At the r2SCAN meta-GGA level, Al substituting for Ti at the (101) twin boundary in C54 TiSi2 (1.24 solute atoms per nm², with a the shortest axis and c the longest) (remark: not checked against measurements) shows a segregation energy from the same sort of site in bulk TiSi2 (negative if bound) (most stable site) of -0.22 eV.